Compound; Space group; System; Theory; Remark; Result
gaseous c-Si6H12; -; name: cyclohexasilane; binary-encounter-Bethe (BEB) theory on G0W0 levels//ωB97X-D3(BJ); not checked against measurements; "total electron-impact ionization cross section at 10 eV 0.0964 Å²; total electron-impact ionization cross section at 12 eV 1.73 Å²; total electron-impact ionization cross section at 15 eV 6.24 Å²; total electron-impact ionization cross section at 20 eV 13.5 Å²; total electron-impact ionization cross section at 30 eV 22.2 Å²; total electron-impact ionization cross section at 50 eV 26.8 Å²"
wurtzite gallium nitride; P63mc, #186; Au interstitial, charge 0, spin 1/2, about C1 symmetry, nucleus: Ga with 4 N at 1.93 to 1.96 Å, 3.46 Å from the atom with the most spin; DFT-HSE06; -; "⁶⁹Ga quadrupolar coupling constant CQ 8.80 MHz; electric field gradient asymmetry parameter 0.49; spin density integrated over the atom's Voronoi cell 0.011 electrons; PAW-sphere s spin population of the atom 0.005 electrons; l = 1 component of the spin population in the atom's PAW sphere 0.006 electrons; d-projected spin magnetization within the atom's PAW sphere 0.001 electrons"
(101) surface of α-cristobalite SiO2 with 4.9 Q³ silanols/nm²; -; "band of the Si-O stretch of OH bonded to Si (mixed with the bend of OH bonded to Si; motion of the slab's own bonds; the higher in wavenumber of 2 such; 5 modes per cell) at the reacting site after the step O-MoOCl3* + H → O-MoOCl2* + HCl (earlier: MoOCl4 binds at O-H and loses Cl as HCl), 1.6 nm² surface cell"; r2SCAN+rVV10; the product may have lower forms; "avg. bond length (stretching bonds) 1.627 Å; k∥ (Cartesian, interatomic, along the bond) 26.8 eV/Å²; band composition (share of the assigned motion) 45 %"
TS of H3O⁺-assisted aqueous acid hydrolysis of the Zn–S bond in the Zn(OH)(H2O)2–SH cluster model of ZnS; -; "3 further explicit waters, etchant at 1 mol/L, hydrolysis; at this point: Zn-S breaks"; ωB97M-V/SMD//B3LYP-D4; -; "Wiberg bond index of the Zn–S bond to the leaving group 0.04; partial charge on the central Zn from IAO population analysis 1.56 e; IAO charge q(S) of the leaving atom -0.81 e"
Ga vacancy near the Al2O3/In0.5Ga0.5As(110) interface; -; 9.1 Å into In0.5Ga0.5As from interface 2, lower (110) face of In0.5Ga0.5As against Al2O3, site bonded to 4 As; DFT-r2SCAN; "one site in one model; a metastable level in HSE06; the same calculation in HSE06 missed its lab check"; thermodynamic charge transition level ε(-1/-2) referenced to the In0.5Ga0.5As valence band maximum 0.04 eV
ceria (CeO2); -; substitutional Rh on the Ce site, dopant-favourable growth limit, (Δμ_Rh, Δμ_Ce) = (-0.41, -8.7) eV with respect to the elements; r2SCAN with HSE06 band edges; not checked against measurements; "ΔEf(q = 0) with the Fermi energy at the VBM 3.02 eV; ΔEf(q = -1) with the Fermi energy at the VBM 5.05 eV; ΔEf(q = -2) with the Fermi energy at the VBM 7.58 eV; ΔEf(q = -3) with the Fermi energy at the VBM 10.05 eV; formation energy with the Fermi level at midgap 3.02 eV"
Si(111), with one H on each top Si atom, then modified (added HF: 1.7 per nm²); -; recoil ejection of Si from the surface, kick along the outward normal to the Si atom and not to its ligands, which has 1 Si-Si, 2 Si-F and 1 Si-H bonds to the surface or its ligands and lies 0.65 Å below the highest atom, 1.15 nm² cell at 0 K; DFT-r2SCAN; -; "length of its Si-Si bond to the surface or its ligands (before the kick) 2.33 Å; mean length of its Si-F bonds to the surface or its ligands (before the kick) 1.6 Å; length of its Si-H bond to the surface or its ligands (before the kick) 1.48 Å; average QTAIM charge of the F atoms directly bonded to it before the impulse -0.85 e; average QTAIM charge of the H atoms directly bonded to it before the impulse -0.62 e"
GaF3(01-12) at its fivefold site; -; ligand transfer F* + AlH(CH3)2 → H* + AlF(CH3)2, which hands H to a top Ga atom (originally bonded to 5 F), 2.01 nm² supercell; RPBE//r2SCAN+rVV10; not checked against measurements; "binding energy of the reactant on the surface before reaction (negative if bound) -1.75 eV; energy of the separated products relative to the separated reactants -0.96 eV; energy of the adsorbed product state with respect to the separated reactants -1.46 eV; reaction energy of the product desorption step 0.50 eV"
zinc-blende gallium arsenide; F-43m, #216; substitutional Mo on the Ga site, lowest-energy structure taken separately for each charge; DD-r2SCAN; -; isotropic elastic dipole in charge state +1 with the Fermi level at the VBM (positive for lattice expansion) 2.5 eV
HF-induced splitting of Ge(OH)3-SiH3 (SiGe model cluster) at its Ge–Si bond under aqueous conditions; -; 1 M etchant, 3 more waters treated explicitly, associative channel; LC-ωPBE-D3(BJ)/SMD//B3LYP-D4; this method missed its lab check; Gibbs free energy of association of the separated reactants into the reactant complex at 25 °C 17.2 kJ/mol
OH-terminated amorphous InGaZnO4 (6.9 OH nm⁻²); -; "O atom (in C4H13HfN2O; bonded to H and Hf; accepting an H bond from O) of the adsorbed product of the step O-Hf(NMe2)3* + H2O → O-Hf(NMe2)2(OH)* + HNMe2 (earlier: Hf(NMe2)4 binds at O-H and loses NMe2 as HNMe2), θ = 0.86 nm⁻²"; HSE06 ΔSCF on r2SCAN+rVV10 geometries; "not checked against measurements; one small patch, and a learned potential made the glass; the surface is metastable, as it has a lower form; the product may have lower forms"; O 1s chemical shift referenced to the oxygen atom bonded to 2 H in the free H2O molecule -3.76 eV
non-crystalline Ga-Zn oxide of metal composition Ga:Zn = 1:5; -; O atom (bonded to 1 Ga and 3 Zn at 1.86 to 2.11 Å), sample 3, generated by quenching, no defect introduced; r2SCAN with semicore states; "such values missed their lab check; a learned potential made the glass"; C_Q(¹⁷O) -2.27 MHz